First-principles data

Compound & Case & Functional & Remark & Result \\
\hline
amorphous In-Ga-Zn-O (In:Ga:Zn = 1:2:1) & O atom (bonded to 1 In, 1 Ga and 1 Zn at 1.81 to 2.11 Å) (the lower in coupling of 2 such), sample 7, generated by quenching, no defect introduced & r²SCAN & such values missed their lab check; a learned potential made the glass & ¹⁷O C_Q -3.63 MHz; asymmetry parameter of the nuclear quadrupole interaction 0.50 \\
NH$_{2}$/Ti$_{5}$Si$_{3}$(0001) with mixed Si/Ti termination & - & rev-vdW-DF2 & this method missed its lab check; the program warned about an electronic state & ΔE$_{form}$ (ref. NH$_{3}$(g) and H$_{2}$(g)) -1.58 eV \\
interstitial H near the interface of pseudomorphic Al0.5Ga0.5N on GaN(0001) & 2.6 Å into the Al0.5Ga0.5N from interface 2, the N face, (000-1), of GaN against Al0.5Ga0.5N, bonded to 1 Ga + 1 N at charge +1, bonded to 1 Al + 2 Ga at charge -1, Fermi level at the VBM of GaN, against H2 molecules & HISS & one site in one model; not checked against measurements & defect formation energy in charge state +1 -1.03 eV; defect formation energy in charge state 0 3.10 eV; defect formation energy in charge state -1 5.25 eV \\
added Ir atom in a-Nb$_{2}$O$_{5}$ & in charge state +3, mean value across supercells & HSE06 on r2SCAN geometries & not checked against measurements; a learned potential made the glass; a lower path may be missing; a saddle is unconfirmed; the glass settles at the lowest site, which raises the barrier & barrier for 10 Å migration out of its deepest site 3.17 eV \\
reaction H2* → 2 H* on Al-terminated Al3Ta(110) precovered with 21.5 H per nm² & surface cell area 1.4 nm² & rev-vdW-DF2 & the barrier may be too high, as the path starts above the reactants' lowest state; the layer rearranges into a higher form than its reference, and a lower one may exist; the layer is metastable & transition-state H–H bond length for the bond being broken 1.06 angstrom; rigid-slab imaginary frequency at the first-order saddle point, given as a positive number 1063 1/cm; net Bader charge of the adsorbate at the transition state -0.71 e; ZPVE correction to the forward barrier height -0.01 eV \\
single Ge atom adsorbed on a suspended h-BN monolayer & - & HSE & such sites, shapes and spins missed their lab check & net magnetic moment from spin at q = +2 0.0 Bohr magnetons; nearest-neighbour Ge–N distance in charge state +2 2.22 angstrom; Bader net charge on germanium in charge state +2 1.24 e; net magnetic moment from spin at q = +1 1 Bohr magnetons; nearest-neighbour Ge–N distance in charge state +1 2.33 angstrom; Bader net charge on germanium in charge state +1 0.68 e \\
A-La$_{2}$O$_{3}$ & Zn$_\text{La}$ defect, charge +1, spin 1, about Cs symmetry, nucleus: La with 7 O at 2.34 to 2.79 Å, 2.79 Å from the atom with the most spin, mean of 2 alike & HSE & a lower, rearranged state exists & Voronoi atomic spin population ρ -0.005 electrons; p-projected spin magnetization within the atom's PAW sphere -0.001 electrons; d-orbital spin population in the atom's PAW sphere -0.002 electrons \\
α-Ga2O3 (R-3c) with Hf on 3.12% of the Ga sites (1.3×10²¹ cm⁻³) & periodic array of neutral dopants, at the undoped r2SCAN lattice, no spin-orbit coupling & LAK on r2SCAN geometries & not checked against measurements & mean energy of the Hf d level in the conduction band relative to the VBM 6.42 eV; lower edge of the Hf d level in the conduction band relative to the VBM 6.29 eV; upper edge of the Hf d level in the conduction band relative to the VBM 6.50 eV; fractional occupation of the Hf d level in the conduction band 0.0 %; weight on the Hf site of the Hf d level in the CB 65 % \\